First-principles data

Ag atom inserted into amorphous Al2O3, defect charge -1, EF at mid-gap, mean over cells (lowest-energy site in each)
functional: r2SCAN meta-GGA
remark: not checked against measurements; a learned potential made the glass; the glass settled further in some cells
solution energy referenced to bulk Ag: 3.60 eV
dissolution energy with respect to a free Ag atom: 0.73 eV

4H-SiC (P63mc), vanadium (V, which isn't a vacancy) on Si's site next to a vacancy of Si, on the hexagonal site of Si and the quasi-cubic site of Si, net spin 1 μB at charge -2 and 0 μB at charge -3
functional: HSE06 hybrid DFT
remark: the spin is unsure; may be a broken-symmetry spin state; such values missed their lab check
E_rel (q = -2, from the q = -3 geometry): 0.36 eV
HR factor, q = -2, starting at the q = -3 geometry: 6.1
effective vibrational quantum ħΩ at charge -2 along the generalized coordinate Q between charge states -2 and -3: 51 meV
E_rel (q = -3, from the q = -2 geometry): 0.37 eV
HR factor, q = -3, starting at the q = -2 geometry: 6.5
effective vibrational quantum ħΩ at charge -3 along the generalized coordinate Q between charge states -2 and -3: 49 meV

the aqueous reaction H2O + Si(OH)3(PH2) → Si(OH)4 + PH3, undissociated molecules at 1 mol/L in pure water, no explicit solvent
functional: ωB97M-V/C-PCM//B3LYP-D4
remark: checked against only a few measurements
ΔrG(25 °C): -103.4 kJ mol⁻¹

SiI3CH3* → CH3* + SiI3* on HfSi(210) (Si-term., b < c < a)
functional: optB88-vdW//rev-vdW-DF2
remark: not checked against measurements; an adsorbate has partly split
ΔE of reaction with adsorbates at infinite separation: 0.12 eV

initially bare Rh(111), after adsorbing 4.0 I per nm², removal of one surface atom as RhI3(g), 0.75 nm² cell
functional: r2SCAN+rVV10
remark: not checked against measurements; an upper bound; its electronic state is in doubt; r2SCAN+rVV10's magnetism here may be an artefact
energy cost of removal at the easiest site found, with any ligands abstracted from the surface: 9.82 eV

Si(111), with one OH on each top Si atom, ordered monolayer of the aminosilane C22H49NSi (O-H* + R-SiMe2(NMe2) → O-SiMe2R* + HNMe2, R = octadecyl)
functional: r2SCAN+rVV10 on rev-vdW-DF2 geometries
remark: this kind of calculation missed its lab check
grafting density σ with minimum energy per molecule (σ = 2.23, 2.61 or 3.13): 2.61 molecules/nm²

amorphous gallium zinc oxide with an atomic Ga:Zn ratio of 1:5, O atom (bonded to 4 Zn; 3.08 Å from the defect) at an O vacancy holding two H (charge 0; as two H on metals; the missing O was bonded to 1 Ga and 3 Zn; nearest metals Zn at 1.6 Å, Ga at 2.0 Å, Zn at 2.2 Å, Zn at 2.3 Å and Ga at 3.3 Å)
functional: r2SCAN meta-GGA
remark: such values missed their lab check; a learned potential made the glass
¹⁷O quadrupolar coupling constant C_Q: -1.92 MHz
asymmetry parameter of the nuclear quadrupole interaction: 0.51

alpha-Al2O3 (R-3c), interstitial Ta, net spin 1 μB at charge 0 and 2 μB at charge -1, in a metastable form at charge 0
functional: HSE06 hybrid DFT
remark: one charge is never the lowest (negative U); the spin is unsure; from an extrapolated curve; such values missed their lab check
E_rel (q = -1, from the q = 0 geometry): 2.48 eV